Calculated properties

Task: estimate the TASK result for V_O near the interfaces of SiO2 on the two polar faces of 4H-SiC (3.8 Å into the amorphous SiO2 from interface 2, the C face, (000-1), of 4H-SiC against SiO2, at a site bonded to 2 Si) (remark: one site in one model; shallow levels aren't counted).
Answer: stable charge with the Fermi level at the VBM of 4H-SiC 2 e and stable charge with the Fermi level at the CBM of 4H-SiC 0.00 e